Crystal; System; Theory; Remark; Thermochemical threshold energy at 0 K [eV]
the gas-phase dissociative ionization e⁻ + WF3 → WF2 + F⁺ + 2 e⁻; -; r2SCAN-D4//ωB97X-D3(BJ); "not checked against measurements; a ground state's spin is unsure"; 23.27
gas-phase dissociative ionization e⁻ + Al(NEtMe)3 → Al(NEtMe)2 + NEtMe⁺ (rearranged) + 2 e⁻; -; PBE0-D3(BJ)//ωB97X-D3(BJ); not checked against measurements; 8.98
ion-pair dissociation channel e⁻ + C₂H₂ → CH⁻ + CH⁺ + e⁻ (gas phase); parent molecule: acetylene; r2SCAN-D4//ωB97X-D3(BJ); not checked against measurements; 19.41
NbCl⁻ formation by electron attachment to gas-phase NbFCl with loss of a neutral fluorine atom; -; r2SCAN-D4//ωB97X-D3(BJ); "not checked against measurements; a ground state's spin is unsure"; 5.25